DFT-PBE predicts that ScIn2GaN4 (space group P3m1) (at 2.5 GPa) (remark: doubtful) has a static permittivity of 13.2.